Computed values

crystal & system & method & remark & result \\
\hline
Ru(0001) (clean surface) & reaction Hf(NMe2)4 → C8H23HfN4* + H* (by C-H scission; Hf(NMe2)4 = tetrakis(dimethylamido)hafnium) at a full inhibitor layer of ethanol (bound by EtOH → C2H5O* + ½ H2; 5.7 per nm²), less one molecule per cell,, lateral cell area: 1.57 nm² & r2SCAN+rVV10 & an unconfirmed saddle; the inhibitors move aside, over an unknown barrier & length of the reacting C–H bond in the transition-state structure 1.68 Å; length of the reacting H–Ru bond in the transition-state structure 2.24 Å; length of the reacting C–Ru bond in the transition-state structure 2.42 Å \\
W(110) (clean surface) & reaction Ru(EtCp)2 → C14H17Ru* + H* (by C-H scission; Ru(EtCp)2 = bis(ethylcyclopentadienyl)ruthenium) at a full inhibitor layer of pyridine (bound by pyridine → C5H4N* + ½ H2; 4.7 per nm²), lateral cell area: 1.48 nm² & r2SCAN+rVV10 & the inhibitors move aside, over an unknown barrier & length of the reacting C–H bond in the transition-state structure 1.60 Å; length of the reacting H–W bond in the transition-state structure 1.85 Å; length of the reacting C–W bond in the transition-state structure 2.51 Å \\
Cu(111) (clean surface) & reaction Ru(EtCp)2 → C14H17Ru* + H* (by C-H scission; Ru(EtCp)2 = bis(ethylcyclopentadienyl)ruthenium) at a full inhibitor layer of methanethiol (bound by MeSH → CH3S* + ½ H2; 6.1 per nm²), less one molecule per cell,, lateral cell area: 1.48 nm² & r2SCAN+rVV10 & an unconfirmed saddle; the inhibitors move aside, over an unknown barrier & length of the reacting C–H bond in the transition-state structure 1.70 Å; length of the reacting H–Cu bond in the transition-state structure 1.55 Å; length of the reacting C–Cu bond in the transition-state structure 2.05 Å \\